At the B3LYP-D4/C-PCM with 12 explicit outer waters level, the monocation [Ga(C₅H₇O₂)(OH)(H₂O)₃]⁺ in water solution (octahedral, singlet, ligand bound by 2 carbonyl O; ligand, in any protonation state: acetylacetonate) shows a mean bond length from Ga to the ligand's carbonyl O of 1.976 Å, a mean bond length from Ga to hydroxide of 1.901 Å, a mean bond length from Ga to water of 2.056 Å, a number of hydrogen bonds donated to the outer waters of 7 and a number of hydrogen bonds accepted from the outer waters of 4.
At the B3LYP-D4/C-PCM with 12 explicit outer waters level, aqueous [Ga(CH4N2O)(H2O)5]³⁺ (octahedral, singlet, ligand bound by 1 carbonyl O; ligand, in any protonation state: urea) shows a mean bond length from Ga to the ligand's carbonyl O of 1.974 Å, a mean bond length from Ga to water of 2.006 Å, a number of hydrogen bonds donated to the outer waters of 10 and a number of hydrogen bonds accepted from the outer waters of 2.